DFT results

With GGA-PBEsol, we obtain for Si-doped polar orthorhombic Hf₀.₅Zr₀.₅O₂ (Pca2₁) with Si on 6.25% of cation sites (Hf₁₅Zr₁₅Si₂O₆₄ SQS (one configuration), (111) film, in-plane strain -2% biaxial, single domain, long axis labelled 1, polarization axis labelled 3 with its sense taken from the fluorite parent) (remark: not checked against measurements) a clamped-film piezoelectric coefficient d33,f along the film normal of -11.58 pm/V. Calculations on the reaction [C4H9S]* + WF6 → F* + [C4H9S]WF5 at a full inhibitor layer of butanethiol (bound by BuSH → C4H9S* + ½ H2; 5.6 per nm²), less one molecule per cell, on bare TiN(100) (1.78 nm² cell, gas at 10 Pa) with transition-state theory on rev-vdW-DF2//r2SCAN+rVV10 (remark: not checked against measurements; an unconfirmed saddle; other bonds change too; the reference layer relaxed to a lower form; with estimated vibrations) yield a lg(r_net / s⁻¹) per site, competing pathways excluded, T = 250 °C of -4.3, a lg(r_net / s⁻¹) per site, competing pathways excluded, T = 400 °C of -3.5 and a lg(r_net / s⁻¹) per site, competing pathways excluded, T = 550 °C of -3.0. Calculations on the Hᵢ-Be_{Si} associate in 4H-SiC (space group No. 186) (4H polytype, charge -1, nearly C3v symmetry, local vibrational mode: the highest of 4, mainly a stretch of C-H) with r²SCAN (remark: rough, as the stretch pulls hard on its neighbours) yield a harm. freq. of 3325 cm⁻¹, a harmonic vibrational frequency of the deuterated defect (H → D) of 2420 cm⁻¹ and a harmonic frequency with ¹³C replacing one ¹²C atom 1.07 Å from the defect's H of 3317 cm⁻¹. With PBEsol ΔSCF on r2SCAN+rVV10 geometries, we obtain for a C atom (bonded to H, 2 C and Mg; C-C 1.41 to 1.42 Å, C-Mg 2.46 Å; one of 2 alike) of intact adsorbed MgCp2 on clean α-Al₂O₃(0001) slab (adsorption density 0.73 nm⁻²) (remark: not checked against measurements; partly dissociated, with a bond stretched by over 18%) a C 1s binding energy shift relative to C bonded to H, 2 C and Mg in gas-phase MgCp2 of -0.67 eV. Calculations on an O atom (bonded to 3 Hf at 2.03 to 2.15 Å; 4.4 Å into the monoclinic HfO2(010) from the electrode's outer plane) in a stack of monoclinic HfO2(010) between W(110) electrodes with r2SCAN ΔSCF (remark: atoms' shifts narrowly missed their lab check; one small model of the interface; the shift's zero is unsure by a few tenths of an eV) yield a core-level shift (CLS) of O 1s from its mean binding energy in (010)-oriented monoclinic HfO₂ between 3 and 5.5 Å from the metal of 0.01 eV. Calculations on the reaction CH3CHCH2* → CH3CCH2* + H* on Si-terminated tetragonal WSi2(112) with RPBE//rev-vdW-DF2 (remark: not checked against measurements) yield an energy change of the surface reaction, each species adsorbed on its own of -0.12 eV. Calculations on an O atom (bonded to 3 In and 1 Zn; 3.76 Å from the defect) at an O vacancy holding one H (charge -1; as H on metal; the missing O was bonded to 3 In and 1 Zn; nearest metals In at 1.7 Å, Zn at 2.0 Å, In at 2.5 Å, In at 2.7 Å and In at 2.8 Å) in amorphous InGaZnO4 of low density (5.53 g/cm³) with r²SCAN (remark: not checked against measurements; a learned potential made the glass; it may ionize in a larger cell; metals trap two of the electrons, and in HSE06 such forms are almost never as stable as charge +1; without the cell's charged background, about 0.2 eV higher per unit of positive charge; with the core hole its sign may differ) yield an O 1s XPS binding energy shift (initial-state approximation) referenced to the mean of all O sites in the defect-free film of -0.01 eV and an initial-state O 1s core-level binding energy shift relative to the same atom in the defect-free structure of -0.25 eV. Calculations on the reaction Ga* + 3 F* + 2 HNMe2(g) → Ga vacancy + GaF(NMe2)2(g) + 2 HF(g) at a top Ga atom (originally bonded to 3 F and 2 O) on fluorine-passivated β-Ga₂O₃(010) with 11.6 fluorine atoms per nm² (cell area 1.37 nm²) with ωB97M-V//r2SCAN+rVV10 (remark: r2SCAN+rVV10 missed its lab check on which materials etch; the surface is metastable, as it has a lower form) yield an overall ΔE per removed atom of 5.62 eV. Calculations on the transition state of the gas-phase silylation Al(CH3CH(CH3)O)(CH3)2 + Si2H6 → Al(CH3CH(CH3)O)(SiH3)(CH3) + SiH3CH3 (along the singlet reaction coordinate) with ωB97X-D3(BJ) yield an imaginary frequency magnitude of 344 cm⁻¹, a r(Al–Si) for the extra bond linking the two reactants of 2.59 Å, a Mayer bond order of the additional Al–Si bond between the two reactants of 0.34 and a Hirshfeld partial charge summed over the first reactant's atoms of 0.00 e. With DD-RSH-CAM, we obtain for Hf_{Al} in monoclinic ordered In₀.₁₂₅Al₀.₈₇₅N (space group No. 8) (ordered compound, not a random alloy, Wyckoff site 4b, 4 × N at d_avg = 1.89 Å) a nearest-neighbour distance d_NN of Hf (neighbour: N), charge +1 of 2.01 Å, a hafnium displacement from the lattice site in the +1 charge state of 0.04 Å, a nearest-neighbour distance d_NN of Hf (neighbour: N), charge 0 of 2.03 Å and a hafnium displacement from the lattice site in the 0 charge state of 0.13 Å. With r²SCAN, we obtain for O_i defect in amorphous In-Ga-Zn oxide, cation ratio In:Ga:Zn = 3:2:1 (site relaxing to a peroxide at q = 0, d(O–In) = 2.12, 2.18 Å on the first O and 2.19, 2.25 Å on the second, E_F = E_CBM, μ_O = ½E(O₂)) (remark: a learned potential made the glass; not checked against measurements, and a related check on crystals missed; a single hole may be bound too weakly; one site in one model; includes a lasting rearrangement of the glass) a formation energy of the defect in the -1 charge state of 0.20 eV. With r2SCAN+rVV10 on r2SCAN geometries, we obtain for an isolated Ga atom dissolved in bond-switching-generated amorphous SiO₂ of standard density (defect charge +1, ensemble average over cells) (remark: not checked against measurements; the glass is a bond-switching model) a migration barrier over 10 Å from the lowest-energy site of 0.64 eV. Calculations on As_{B} in c-BP with HSE yield a zero-phonon line for hole capture in charge state +1 of 1.00 eV, a d_FC (hole capture, initial charge state +1) of 0.11 eV, a mean phonon energy E_ph for capture of a hole by the +1 charge state of 61 meV, a Huang–Rhys factor S (lower bound, hole capture, q = +1) of 1.8, a classical activation barrier to radiationless hole capture at a centre of charge +1 of 1.85 eV and an emission maximum assuming radiative hole capture by a center of charge +1 of 0.90 eV. With one-shot HSE06 on r2SCAN+rVV10 orbitals and geometries, we obtain for an unsupported (1̄11) nanosheet comprising 5 cationic layers of m-ZrO₂ (P21/c) (6 H₂O adsorbed on each surface per 44 Å² cell) (remark: this method missed its lab check; some molecules are loosely bound and turn easily; sensitive to the arrangement of H; the k-mesh can miss a band edge) an average bulk-referenced IP of the two surfaces of 7.03 eV. Calculations on Cu (space group Fm-3m) (in compression along [111], other stresses relaxed) with r²SCAN (remark: past the first instability in r2SCAN) yield a transverse strain perpendicular to the loading direction and to [11̄0] at 14% compressive strain of 7.0 %, a transverse strain perpendicular to the loading direction and to [11̄0] at 16% compressive strain of 8.9 %, a transverse strain perpendicular to the loading direction and to [11̄0] at 18% compressive strain of 11.0 % and a transverse strain perpendicular to the loading direction and to [11̄0] at 20% compressive strain of 13.4 %. Calculations on the reaction Ni(dmap)* + O* → Ni(CH3N(CH2)CH2CH(CH3)O)* + OH* on Ni(111) (dmap: 1-dimethylamino-2-propoxide) with harmonic transition-state theory on optB88-vdW//rev-vdW-DF2 (remark: the same calculation in rev-vdW-DF2 missed its lab check on barriers) yield a log10 of the forward rate constant in site⁻¹ s⁻¹ at 200 °C and unit coverages of -1.9, a log10 of the forward rate constant in site⁻¹ s⁻¹ at 300 °C and unit coverages of 0.7, a log10 of the forward rate constant in site⁻¹ s⁻¹ at 400 °C and unit coverages of 2.6 and a log10 of the reverse rate constant in s⁻¹ at 300 °C, per site at unit coverages of 3.2. Calculations on the decomposition of chemisorbed or physisorbed Hf(NH₃)Cl₄ to surface-bound Hf(NH₂)Cl₄ and H on Hf/N-terminated HfN(100) with optB88-vdW//rev-vdW-DF2 (remark: the same calculation in rev-vdW-DF2 missed its lab check; the program warned about an electronic state; a much lower path may exist) yield a barrier height from the adsorbed reactant to the transition state of 1.73 eV. Calculations on the reaction GeH4 → GeH3* + H* (opening one of the surface's Si-Ge bonds) on hydrogen-passivated Si₀.₅Ge₀.₅(100)-(2×1) surface with a single H on every dimer atom (supercell area of 1.22 nm²) with HSE06-D3(BJ)//r2SCAN+rVV10 with a ωB97M-V cluster correction (remark: not checked against measurements; one random arrangement of the alloy) yield a reaction energy to the adsorbed products, relative to the separated reactants of -0.47 eV. With PBE0-D3(BJ), we obtain for the gas-phase reaction Si(CH2SiMe3)(NMe2)3 → Si(NMe2)3 + CH2SiMe3 a bond dissociation enthalpy, ΔH_298 of 373.8 kJ/mol and an entropy of reaction, ΔS_rxn (T = 298 K, P = 1 bar) of 239 J/(mol K). Calculations on the band of the symmetric Ga-C stretch of CH3 bonded to Ga (mixed with the motion of the slab's own bonds; 2 modes per cell) at the reacting site after the step O-H* + GaMe3 → O-GaMe2* + CH4 on (101) surface of α-cristobalite SiO₂ with 4.9 Q³ silanols/nm² (simulation cell of 1.6 nm²) with r2SCAN+rVV10 (remark: such values missed their lab check in r2SCAN+rVV10; the product may have lower forms; less sure, as it couples to atoms that were held) yield a lowest harmonic frequency in the band of 539 cm⁻¹, a highest harmonic normal-mode frequency within the band of 563 cm⁻¹, a harmonic vibrational frequency for an electric field normal to the surface of 558 cm⁻¹ and an infrared absorption wavenumber (harmonic approx., in-plane field) of 549 cm⁻¹. With ωB97M-V/C-PCM//B3LYP-D4, we obtain for the reaction of HF with Ge(SiH₃)(OH)₂–SiH₃ (model compound for SiGe) that cleaves the Ge–Si linkage in aqueous solution (associative pathway, 3 additional explicit waters, etchant concentration 1 mol/L) (remark: this method missed its lab check) a ΔG_RC relative to isolated reactants (T = 25 °C) of 13.4 kJ/mol, a ΔG of the first intermediate (adduct) vs. separated reactants at 25 °C of 57.6 kJ/mol, a Gibbs free energy of TS2 (Ge–Si bond cleavage) relative to the separated reactants at 25 °C of 153.8 kJ/mol, a relative Gibbs energy ΔG of INT2 (bond cleaved, incoming group bound to the central atom, 25 °C, separated reactants as zero) of 149.2 kJ/mol and a ΔG of the product complex vs. separated reactants (25 °C) of -24.8 kJ/mol. Calculations on the oxidation of the Ge–Si bond in the SiGe cluster model GeH(OH)₂-SiH₃ by HO₂⁻ in water (reactants plus 3 explicit H2O, etchant conc. 1 M, multistep oxidative route) with r2SCAN-D4/SMD//B3LYP-D4 (remark: this method missed its lab check; the change with temperature is unreliable; ωB97M-V's barriers for Ge and SiGe are far above those from measured etch rates) yield a log₁₀(k_TST/s⁻¹) per bond (80 °C, [etchant] = 1 M) of 9.0. Calculations on cyclo[C(C(CH₂)(CH₃))CHCHC(CH₃)CHCH]* → cyclo[C(C(CH)(CH₃))CHCHC(CH₃)CHCH]* + H* on Ru(0001) with optB88-vdW//rev-vdW-DF2 (remark: not checked against measurements) yield an energy change of the surface reaction, each species adsorbed on its own of -0.15 eV. Calculations on Te-doped polar orthorhombic ZrO₂ (Pca2₁) with Te on 6.25% of cation sites (zero stress, one Zr₃₀Te₂O₆₄ SQS supercell, coherent switching path through the t-phase) with GGA-PBEsol (remark: not checked against measurements) yield a ΔE_sw (switching barrier) of 54.3 meV per formula unit, a relative energy of the reversed state (initial state = 0, dopants not redistributed) of 2.3 meV per formula unit and a ½ΔP on switching, c-axis component of 50.5 μC cm⁻². Calculations on the gas-phase reaction BH3 → BH2 + H with ωB97M(2)//PBE0-D3(BJ) (remark: not checked against measurements) yield a heat of reaction, ΔH, at 298 K of 441.0 kJ/mol. With r2SCAN on r2SCAN+rVV10 geometries, we obtain for a surface O atom (bonded to H and 2 Hf; 0.1 Å above the adsorbate-free surface's top heavy atom) beside reacted HCl (split into Cl (on Hf) and H (on O)) on bare monoclinic-phase HfO₂ (1̄11) substrate (adsorption density 0.76 nm⁻²) (remark: other products may be lower) a Bader effective charge of oxygen in the ground state of -1.31 e and a Bader charge on O in the core-hole state, including the charge of the hole of -0.82 e. Calculations on the initial uptake of tricarbonyl(cycloheptatriene)molybdenum with no inhibitor on bare Mo(110) surface relative to amorphous TiO₂ with 4.1 OH nm⁻² (under 10 Pa of precursor) with transition-state theory on optB88-vdW//r2SCAN+rVV10 (no better than guessing on published processes) (remark: r2SCAN+rVV10 missed its lab check on sticking probabilities; first steps on ideal surfaces, not a film's selectivity; one patch of a glass that a learned potential made; the limits are for a further step that takes 1 s or no time; this approach missed its lab check on selectivity; uptake on Mo(110) may be too high) yield a lower bound on the base-10 logarithm of the uptake rate on Mo(110) relative to TiO₂ at 150 °C of 1.4, a lower bound on the base-10 logarithm of the uptake rate on Mo(110) relative to TiO₂ at 250 °C of 2.4, a lower bound on the base-10 logarithm of the uptake rate on Mo(110) relative to TiO₂ at 350 °C of 3.1, a log10(uptake rate on Mo(110) / uptake rate on TiO₂) at 150 °C, upper limit of 7.8, a log10(uptake rate on Mo(110) / uptake rate on TiO₂) at 250 °C, upper limit of 10.0 and a log10(uptake rate on Mo(110) / uptake rate on TiO₂) at 350 °C, upper limit of 10.2. With RPBE, we obtain for In at the Cu(111)/β-Si₃N₄(0001) coincidence interface (one impurity atom per 0.50 nm², near-coincidence match of 9:1 surface cells, in-plane rotation 0°, misfit accommodated by straining Si₃N₄ -0.3% and -0.3%) (remark: the same calculation in r2SCAN missed its lab check; an idealized interface, with no sites tried inside the Si3N4; the conductor would break within itself first; the fracture surfaces are metastable) a Rice-Wang strengthening energy per solute atom (positive = strengthening, negative = embrittling), solute remaining on the Cu surface of -0.69 eV. With r2SCAN+rVV10, we obtain for the ligand transfer F* + SOCl2 → Cl* + SOFCl, which hands Cl to a top Hf atom (originally bonded to 6 F) on (100) facet of HfF₄ (cell area 1.52 nm²) a product-state length of the new Cl-Hf bond of 2.30 Å. Calculations on adsorbed HCOO on the (111) surface of molybdenum (A = 1.2 nm²) with rev-vdW-DF2 (remark: the surface itself rearranges; at best metastable in rev-vdW-DF2; a forced packing, past saturation) yield a work function at an adsorbate density of 13.3 nm⁻² of 6.18 eV and a mean net charge per adsorbate from Bader analysis, coverage 13.3 per nm² of -0.91 e. With r2SCAN+rVV10, we obtain for a free-standing (100)-cut membrane of rutile-structured SnO₂ (P42/mnm) comprising 6 cationic layers (2×1 in-plane cell, uptake of 2 HF per face per 30 Å²) (remark: not checked against measurements) an out-of-plane distance between metal-ion layers 1 and 2, numbered from each free surface and averaged over the two of 2.364 Å, an out-of-plane distance between metal-ion layers 2 and 3, numbered from each free surface and averaged over the two of 2.370 Å and an out-of-plane distance between metal-ion layers 3 and 4, numbered from each free surface and averaged over the two of 2.371 Å. Calculations on polar orthorhombic HfO₂ (space group 29) with cation-site Bi at 6.25% and compensating O vacancies on 1.56% of the O sublattice (zero pressure, single Hf₃₀Bi₂O₆₃ SQS realization, uniform (no nucleation or domain walls) switching via Pbcm with through-plane O displacement past the cations) with GGA-PBEsol (remark: the same calculation in r2SCAN+rVV10 missed its lab check; real films switch at far lower fields) yield an intrinsic coercive field from the maximum slope of the switching path, forward of 19.1 MV/cm and an intrinsic coercive field for backward switching, from the steepest slope of the energy path of 16.8 MV/cm.